Computed values

- amorphous In-Ga-Zn oxide (In:Ga:Zn = 2:3:1), Zn atom (bonded to 4 O at 1.96 to 2.03 Å), defect-free, quenched sample 3: LAK on r2SCAN geometries (remark: such values missed their lab check; a learned potential made the glass; the sign means little, as η is near 1) nuclear quadrupole coupling constant C_Q of ⁶⁷Zn -12.1 MHz
- BN, recoiling B atom, hexagonal BN structure, bonded to 3 N, 192-atom cell at 0 K, at r2SCAN+rVV10's lattice, kicked along [0.82 0.18 -1 0.92], 69° from pointing at a bonded neighbour, on a line that passes 0.7 Å from the B atom 4.3 Å ahead, one trajectory after a recoil of 35.7 eV: r2SCAN molecular dynamics kinetic energy of the primary knock-on atom at 256.26 fs 0.06 eV
- hexafluoroacetylacetone (enol) adsorbed on hydroxylated monoclinic HfO2(001), with 7.6 bridging OH per nm², adsorbed without dissociation, 0.95/nm²: r2SCAN+rVV10 (remark: not checked against measurements; at best metastable, as a reacted form is lower in r2SCAN+rVV10) E_ads (negative for stable adsorption) -1.20 eV
- gaseous ZrCpH3, name: (cyclopentadienyl)trihydridozirconium: G0W0@ωB97X-D3(BJ)//ωB97X-D3(BJ) (remark: not checked against measurements) negative of the energy of occupied level 7 relative to vacuum, counted from the highest, degenerate levels grouped 18.1 eV, negative of the energy of occupied level 8 relative to vacuum, counted from the highest, degenerate levels grouped 18.6 eV, negative of the energy of occupied level 9 relative to vacuum, counted from the highest, degenerate levels grouped 23.1 eV, negative of the energy of occupied level 10 relative to vacuum, counted from the highest, degenerate levels grouped 27.6 eV, negative of the energy of occupied level 11 relative to vacuum, counted from the highest, degenerate levels grouped 36.7 eV
- elementary step MoO₂Cl₂* → MoO₂Cl* + Cl* on Mo₃Si(110) (Si termination) with CH₃ pre-adsorbed at 7.4 per nm², simulation cell of 1.35 nm² in the surface plane: RPBE//rev-vdW-DF2 (remark: the surface itself rearranges; the layer rearranges into a higher form than its reference, and a lower one may exist; the layer has a lower arrangement that the search missed; the saddle has no imaginary mode on a rigid slab; the reactant is unbound in this method, so this means little) E_TS − E_IS, with the adsorbed reactant as initial state 0.78 eV
- IrO₂ (space group P4₂/mnm), Mgᵢ defect: DFT (r2SCAN) QTAIM atomic charge q(Mg) 1.73 e, local magnetic moment on Mg 0 μ_B, trace of the relaxation volume tensor 9.8 Å^3, shortest Mg-O interatomic distance 1.89 Å, shortest Mg-Ir interatomic distance 2.42 Å
- CH₂CHCH on IrSi(011) (axes b < a < c), Si termination, precovered with 15.3 Si per nm², simulation cell of 1.57 nm² in the surface plane: RPBE//rev-vdW-DF2 (remark: the same calculation in rev-vdW-DF2 missed its lab check on clean surfaces; the surface itself rearranges; an adsorbed state may be short-lived; the layer is metastable) formation energy (reference species: CH₄(g), H₂(g)) 3.11 eV, change in adsorption energy relative to the clean surface (positive = weaker binding) -0.29 eV
- 5-coordinate surface site on α-AlF₃(011̄2), reaction Al(OiPr)2* + F* + iPrOH(g) → Al(OiPr)3* + HF(g) at a top Al atom (originally bonded to 5 F), lateral cell area of 1.92 nm²: RPBE//r2SCAN+rVV10 (remark: not checked against measurements; a state may be metastable) reaction energy for uptake of the ligand 0.94 eV
- a-GaZnO (Ga:Zn = 5:1), O atom (bonded to 3 Ga at 1.84 to 1.99 Å), pristine structure from quench run 4: LAK on r2SCAN geometries (remark: such values missed their lab check; a learned potential made the glass) ¹⁷O quadrupole coupling C_Q (eQV_zz/h) 5.06 MHz
- perovskite-type BaTiO₃ in which sodium replaces 2 of the barium atoms and niobium replaces 2 of the titanium atoms in 8 formula units, single SQS realization, lattice and atoms fully relaxed at zero pressure, Cm, axes a_pc ≤ b_pc ≤ c_pc: r2SCAN+rVV10 (remark: this method missed its lab check; the cell is polar, so this may be a frozen ferroelectric's response; its force constants are noisier than usual) frequency of the soft mode polarized along a 99 cm^-1, soft phonon frequency for polarization along b 99 cm^-1, wavenumber of the soft transverse optical phonon polarised along c 62 cm^-1, soft-mode fraction of the ionic dielectric tensor component ε_ion,aa 0.15, Δε_soft/ε_ion along b 0.15, fractional soft-mode contribution to ε_ion along c 0.35
- SiO₂(101) (α-cristobalite, 4.9 single silanols/nm²), band of the Hf-O stretch of OH bonded to Hf (mixed with the motion of the slab's own bonds; the higher in wavenumber of 2 such; one mode per cell) at the reacting site after the step Hf-O-H* + SiH(NMe2)3 → Hf-O-SiH(NMe2)2* + HNMe2 (earlier: HfCl4 binds at O-H and loses Cl as HCl, then H2O replaces the grafted group's Cl with OH, releasing HCl (three times)), lateral cell size 1.6 nm²: r2SCAN+rVV10 (remark: not checked against measurements; the product may have lower forms; less sure, as it couples to atoms that were held) IR intensity per cell with the field normal to the surface 27 km/mol
- single F atom on freestanding pristine hexagonal 2L-SiO₂: HSE06-D3(BJ) on r2SCAN+rVV10 geometries (remark: barely checked against measurements) adsorption energy at the most favorable site (isolated-atom reference, positive if exothermic) 0.81 eV, E(adsorbed) − E(sheet) − ½E(F₂), deepest site -0.05 eV